Nb3LiO5F6 in C2/c, no. 15, (001) facet by DFT (r2SCAN) (remark: may be polar) => surface formation energy 0.52 J/m2
Pb3ZnO4 in P213, (201) surface by DFT (r2SCAN) => surface formation energy 0.40 J/m2